DFT results

## Ti6HfCN6 (space group R3m, rhombohedral), O_N (site 6 of 6), doped with 16.7% oxygen
PBEsol+DMFT results
largest lasting moment of a d shell in the paramagnet: 0.227 μB
largest instantaneous moment of a d shell: 1.483 μB

## ordered InP0.25Sb0.75 (space group R3m, rhombohedral), (11-20) facet, 9.0 Å thick film
r2SCAN results
surface energy: 0.42 J/m2

## Sr2CdAs2 (space group Cmc2_1, orthorhombic), (100) facet, 8.8 Å thick film
HSE06 results
surface energy: 0.87 J/m2

## MgRh4Se8 (space group F-43m), (001) surface, 10.4 Å film
rMS-RPBEl results
work function: 5.32 eV

## HfZrCoSi2 (space group C2/m), (010) surface, 7.7 Å film
r2SCAN results
density of states within about 0.2 eV of the Fermi level: 0.836 states/eV per atom

## ordered In0.5Ga0.5Sb (space group I-42d, tetragonal), Zn_In, 1/8 substitution
HSE06 results
remark: doubtful: it includes the strain energy of another functional's geometry
substitution energy: 0.61 eV

## Ca3NiAl3Si2 (space group P-62m, hexagonal), (10-10) facet, 11.8 Å thick film
HSE06 results
remark: doubtful: it includes the strain energy of another functional's geometry
surface energy: 1.12 J/m2

## TiMo2TaS8 (space group P-6m2)
r²SCAN+rVV10 results
lattice constant a: 3.249 Å
lattice constant c: 24.61 Å

## LiF2H (space group R-3m, rhombohedral)
HSE06 results
calculated smallest direct gap: 10.61 eV

## W2N3 (space group P63/mmc), sheet, 3 layers
optB88-vdW results
work function: 7.22 eV

## KCoCl3 (space group P6_3/mmc, hexagonal)
PBEsol results
density of states within about 0.2 eV of the Fermi level: 0.902 states/eV per atom
spin polarisation near the Fermi level: -88.88 %
elastic constant C11: 35.63 GPa
elastic constant C12: 15.10 GPa
elastic constant C13: 9.09 GPa
elastic constant C33: 56.08 GPa

## NaO (space group P6_3/mmc, hexagonal)
HSE06 results
calculated band gap: 3.92 eV